Task: estimate the r²SCAN result for Hf on Pb's site in PbZrO3 [Pbam] (on the 4g site with 4 O neighbours at a mean 2.50 Å).
Answer: nearest-neighbour Hf–O distance, charge state +2 2.08 angstrom, displacement of Hf from the lattice site in charge state +2 0.51 angstrom, nearest-neighbour Hf–O distance, charge state 0 2.02 angstrom, displacement of Hf from the lattice site in charge state 0 0.54 angstrom, nearest-neighbour Hf–O distance, charge state -1 1.99 angstrom and displacement of Hf from the lattice site in charge state -1 0.50 angstrom